{"compound": "Mo(110) with a terrace O coverage of 3.6 nm⁻²", "system": "etch step *MoO + *O → MoO2(g) (the Mo is an adatom, and takes O from the terrace), 1.12 nm² cell", "method": "rev-vdW-DF2//r2SCAN+rVV10", "remark": "not checked against measurements; the open-shell product is less sure", "reaction energy (to the separated products) [eV]": 6.11, "desorption energy of the gaseous product [eV]": 6.29}
{"compound": "bare (0001) face of ruthenium", "system": "reaction CoCp(CO)2 → C7H4CoO2* + H* (by C-H scission; CoCp(CO)2 = dicarbonyl(cyclopentadienyl)cobalt) at a full inhibitor layer of butanethiol (bound by BuSH → C4H9S* + ½ H2; 5.7 per nm²), 1.57 nm² cell", "method": "rev-vdW-DF2//r2SCAN+rVV10", "remark": "not checked against measurements; the inhibitors move aside, over an unknown barrier", "reaction energy (from the separated reactants to the adsorbed products) [eV]": 2.25}